Computed values

With PBEsol, we obtain for tetragonal AuNaO8Re2 (I-4) (at 3 GPa) a relative change in volume ΔV/V_0 of -6.087 %. Calculations on PbSc2ZrO6 (R32) (at 8 GPa) with PBEsol yield a relative change in volume ΔV/V_0 of -5.024 %. Calculations on tetragonal ordered SrTi0.5Zr0.5O3 (P4/mmm) (at 6 GPa) with PBEsol yield a relative change in volume ΔV/V_0 of -3.203 %. With PBE+D3(BJ), we obtain for hexagonal FPW (P-6m2) (at 3 GPa) a relative change in volume ΔV/V_0 of -4.314 %. With PBE, we obtain for tetragonal ordered Hg0.75Cd0.25S0.5Te0.5 (P4/mmm) (at 1.5 GPa) a relative change in volume ΔV/V_0 of -2.721 %. With r2SCAN, we obtain for rhombohedral FeLa2O6Sc (R-3) (at 20 GPa) a relative change in volume ΔV/V_0 of -13.01 %. With r2SCAN, we obtain for hcp Ir (P6_3/mmc) (at 5 GPa) a relative change in volume ΔV/V_0 of -1.286 %. With r²SCAN+D3(BJ), we obtain for tetragonal CuO4Sn2Zn (P4mm) (at 1 GPa) a relative change in volume ΔV/V_0 of -2.288 %. Calculations on hexagonal CGe (P6_3/mmc) (at 2 GPa) with r²SCAN+D3(BJ) yield a relative change in volume ΔV/V_0 of -5.731 %. With PBE+D3(BJ), we obtain for hexagonal SSeW (P-6m2) (at 1.5 GPa) a relative change in volume ΔV/V_0 of -2.576 %. Calculations on Zn2SnGeO6 (R3) (at 16 GPa) with PBE yield a relative change in volume ΔV/V_0 of -8.352 %. With PBE+D3(BJ), we obtain for rhombohedral GeSc2Se2Te2 (R-3m) (at 4 GPa) a relative change in volume ΔV/V_0 of -10.80 %. Calculations on h-BN (P63/mmc) (at 2 GPa) with rev-vdW-DF2 yield a relative change in volume ΔV/V_0 of -4.627 %. Calculations on trigonal CGe2Si (P3m1) (at 0.5 GPa) with rev-vdW-DF2 yield a relative change in volume ΔV/V_0 of -0.896 %. With PBEsol, we obtain for rhombohedral CuGaOSe (R3m) (at 6 GPa) a relative change in volume ΔV/V_0 of -5.769 %. With PBEsol, we obtain for tetragonal Cd2LaN4Ta (I-4m2) (at 3 GPa) a relative change in volume ΔV/V_0 of -1.938 %.